First-principles data

one carbon atom incorporated on the silicon sublattice in the outermost plane of the silicon-terminated (111) face of CoSi2 was studied in RPBE on rescaled rev-vdW-DF2 geometries (remark: the same calculation in rev-vdW-DF2 missed its lab check on pure metals; the thin clean slab is slightly more stable with its upper planes slid; reference state: a whole plane shifted sideways, so it may depend on the slab's size), where its segregation energy relative to the equivalent site 6.1 Å below the surface (negative if this site is favored) equals -0.59 eV.
NH adsorbed on the Rh(111) surface precovered with 13.9 × 10^14 F atoms/cm² (1.01 nm² surface supercell) was studied in RPBE//rev-vdW-DF2 (remark: the same calculation in rev-vdW-DF2 missed its lab check on clean surfaces), where its formation energy with NH3(g) and H2(g) as reference states equals 2.23 eV and its change in adsorption energy relative to the clean surface (positive = weaker binding) equals 1.97 eV.
B-Lu co-doped wurtzite AlN with 8.33% B and 8.33% Lu on the cation sites (zero pressure, one Al40B4Lu4N48 SQS) was studied in HSE06 on r2SCAN+rVV10 geometries (remark: this method missed its lab check), where its calculated E_gap (counting any defect levels) equals 4.90 eV.
An O atom (bonded to 1 Ga and 2 Zn; 3.97 Å from the defect) at an O vacancy (charge 0; the missing O was bonded to 1 In, 1 Ga and 1 Zn; nearest metals Zn at 1.6 Å, Ga at 1.9 Å, In at 1.9 Å, Ga at 2.6 Å and Ga at 3.0 Å) in InGaZnO4 with an amorphous structure was studied in HSE06 on r2SCAN geometries (remark: such values missed their lab check; a learned potential made the glass), where its ¹⁷O C_Q equals 4.25 MHz.